formula  experimental value  functional  remark  result
Ruddlesden-Popper Ca₃Ti₂O₇(110)/perovskite YScO₃(110) junction  -  r2SCAN+rVV10 with HSE06 band edges  -  VBO (Ca₃Ti₂O₇ relative to YScO₃) -0.31 eV; CBO (Ca₃Ti₂O₇ relative to YScO₃) -2.58 eV
F-43m CdS(110) on P-4m2 AlInP2(112) [zincblende (110)], fit 2  -  HSE06  not checked against measurements  VBO (CdS relative to AlInP₂) -0.83 eV; CBO (CdS relative to AlInP₂) -0.91 eV
orthorhombic MgB₄(101)/zinc-blende AlSb(110) junction  -  r2SCAN+rVV10 with HSE06 band edges  -  VBO (MgB₄ relative to AlSb) 0.59 eV; CBO (MgB₄ relative to AlSb) -0.29 eV
tetragonal BPO₄(100)/tetragonal Si₃Ge(112) [diamond structure (110)] junction  -  r2SCAN+rVV10 with HSE06 band edges  -  VBO (BPO₄ relative to Si₃Ge) -5.82 eV; CBO (BPO₄ relative to Si₃Ge) 2.99 eV
Immm CsO(011) on P63/mmc BaAgSb(0001)  -  r2SCAN+rVV10 with HSE06 band edges  -  VBO (CsO relative to BaAgSb) -2.05 eV; CBO (CsO relative to BaAgSb) 0.82 eV
tetragonal CuBSe₂(103)/tetragonal CuGaS₂(103) junction  -  r2SCAN+rVV10 with dielectric-dependent hybrid r2SCAN band edges  not checked against measurements  VBO (CuBSe₂ relative to CuGaS₂) 0.53 eV; CBO (CuBSe₂ relative to CuGaS₂) 0.60 eV
Pnma CaSnO3(010) on P42/nmc HfO2(001)  -  r2SCAN+rVV10 with HSE06 band edges  -  VBO (CaSnO₃ relative to HfO₂) 0.50 eV; CBO (CaSnO₃ relative to HfO₂) -1.59 eV
trigonal BaMg₂Sb₂(10-11)/monoclinic LuNbO₄(110) junction  -  r2SCAN+rVV10 with HSE06 band edges  -  VBO (BaMg₂Sb₂ relative to LuNbO₄) 3.92 eV; CBO (BaMg₂Sb₂ relative to LuNbO₄) -0.11 eV
hexagonal K₃As(0001)/rhombohedral AlF₃(10-11) junction  -  r2SCAN+rVV10 with HSE06 band edges  -  VBO (K₃As relative to AlF₃) 8.56 eV; CBO (K₃As relative to AlF₃) -1.46 eV
tetragonal InGaP₂(001) [zincblende (100)]/tetragonal ZnSnAs₂(100) junction, lattice match 4  -  r2SCAN+rVV10 with HSE06 band edges  not checked against measurements  VBO (InGaP₂ relative to ZnSnAs₂) -0.50 eV; CBO (InGaP₂ relative to ZnSnAs₂) 0.64 eV
rock-salt CdO(100)/monoclinic ZrO₂(11-1) junction  -  r2SCAN+rVV10 with HSE06 band edges  -  VBO (CdO relative to ZrO₂) 0.44 eV; CBO (CdO relative to ZrO₂) -3.88 eV
hexagonal BaAgP(10-12)/cubic ScNiSb(110) junction  -  r2SCAN+rVV10 with HSE06 band edges  -  VBO (BaAgP relative to ScNiSb) -0.41 eV; CBO (BaAgP relative to ScNiSb) -0.04 eV
Pnma Sb2Se3(100) on I41/amd TiO2(112)  the interface of TiO2 with Sb2Se3: conduction band offset = 0.74 eV (Sb2Se3's edge is the higher, film, from valence band offset and separately derived band gaps, HAXPES Kraut method)  HSE06  this method missed its lab check  VBO (Sb₂Se₃ relative to TiO₂) 2.98 eV; CBO (Sb₂Se₃ relative to TiO₂) 0.73 eV
monoclinic SrAl₄O₇(001)/cubic GaN(110) junction  -  r2SCAN+rVV10 with HSE06 band edges  -  VBO (SrAl₄O₇ relative to GaN) -0.96 eV; CBO (SrAl₄O₇ relative to GaN) 1.62 eV
cubic MgAl₂O₄(110)/orthorhombic P(010) junction  -  r2SCAN+rVV10 with HSE06 band edges  -  VBO (MgAl₂O₄ relative to P) -2.87 eV; CBO (MgAl₂O₄ relative to P) 4.01 eV
hexagonal BeO(0001)A/orthorhombic LaCrO₃(110) junction  -  r2SCAN+rVV10 with HSE06 band edges  -  VBO (BeO relative to LaCrO₃) -4.65 eV; CBO (BeO relative to LaCrO₃) 0.54 eV
Pnma MoO3(100) on Fm-3m PbS(100)  -  r2SCAN+rVV10 with HSE06 band edges  -  VBO (MoO₃ relative to PbS) -2.62 eV
I41/a SrZnF4(112) on Pnma PbCl2(001)  -  r2SCAN+rVV10 with HSE06 band edges  -  VBO (SrZnF₄ relative to PbCl₂) -2.58 eV
tetragonal LaCuOS(102)/cubic AlAs(110) junction  -  r2SCAN+rVV10 with HSE06 band edges  -  VBO (LaCuOS relative to AlAs) -0.16 eV; CBO (LaCuOS relative to AlAs) 0.72 eV
monoclinic ScTaO₄(010)/rhombohedral Ga₂O₃(10-11) junction  -  r2SCAN+rVV10 with HSE06 band edges  -  VBO (ScTaO₄ relative to Ga₂O₃) 0.41 eV; CBO (ScTaO₄ relative to Ga₂O₃) 1.57 eV
P63/mmc BN(0001) on P-31m CaSb2O6(11-20)  -  r2SCAN+rVV10 with HSE06 band edges  -  VBO (BN relative to CaSb₂O₆) 2.04 eV; CBO (BN relative to CaSb₂O₆) 2.76 eV
cubic BP(110)/orthorhombic CaTiO₃(001) junction  -  r2SCAN+rVV10 with HSE06 band edges  -  VBO (BP relative to CaTiO₃) 3.49 eV; CBO (BP relative to CaTiO₃) 1.51 eV
cubic Si(100)/tetragonal MgSiAs₂(001) junction, lattice match 3  -  r2SCAN+rVV10 with dielectric-dependent hybrid r2SCAN band edges  this method missed its lab check  VBO (Si relative to MgSiAs₂) 0.65 eV; CBO (Si relative to MgSiAs₂) -0.21 eV
cubic Cu₃NbS₄(100)/tetragonal Zn₃P₂(001) junction  -  r2SCAN+rVV10 with HSE06 band edges  -  VBO (Cu₃NbS₄ relative to Zn₃P₂) -1.65 eV; CBO (Cu₃NbS₄ relative to Zn₃P₂) -0.24 eV
trigonal CaZn₂As₂(0001)/hexagonal MoS₂(0001) junction  -  r2SCAN+rVV10 with HSE06 band edges  -  VBO (CaZn₂As₂ relative to MoS₂) 1.15 eV; CBO (CaZn₂As₂ relative to MoS₂) 0.91 eV
Fm-3m Mg2Si(111) on Pnma Sb2Se3(100)  -  r2SCAN+rVV10 with HSE06 band edges  -  VBO (Mg₂Si relative to Sb₂Se₃) 0.92 eV; CBO (Mg₂Si relative to Sb₂Se₃) 0.12 eV
cubic PbS(100)/orthorhombic PbZrO₃(001) junction  -  r2SCAN+rVV10 with HSE06 band edges  -  VBO (PbS relative to PbZrO₃) 1.73 eV
cubic La₂O₃(110)/monoclinic Pb₂O₃(100) junction  -  r2SCAN+rVV10 with HSE06 band edges  -  VBO (La₂O₃ relative to Pb₂O₃) -0.85 eV; CBO (La₂O₃ relative to Pb₂O₃) 2.07 eV
P-4m2 AlGaAs2(001) [zincblende (100)] on F-43m GaAs(100), fit 2  the interface of GaAs with Ga0.5Al0.5As: valence band offset = 210 meV (GaAs's edge is the higher, deduced from modulation-doped p-channel heterojunction)  r2SCAN+rVV10 with dielectric-dependent hybrid r2SCAN band edges  not checked against measurements  VBO (AlGaAs₂ relative to GaAs) -0.28 eV; CBO (AlGaAs₂ relative to GaAs) 0.23 eV
P-4m2 AlInAs2(100) [zincblende (110)] on P-4m2 AlGaAs2(100) [zincblende (110)]  -  HSE06  not checked against measurements  VBO (AlInAs₂ relative to AlGaAs₂) 0.16 eV; CBO (AlInAs₂ relative to AlGaAs₂) -0.19 eV
cubic InAs(110)/cubic AlAs(100) junction  -  r2SCAN+rVV10 with HSE06 band edges  -  VBO (InAs relative to AlAs) 0.55 eV; CBO (InAs relative to AlAs) -1.14 eV
R-3m RbYS2(11-20) on C2/c SrGeO3(11-1)  -  r2SCAN+rVV10 with HSE06 band edges  -  VBO (RbYS₂ relative to SrGeO₃) 2.18 eV; CBO (RbYS₂ relative to SrGeO₃) 0.14 eV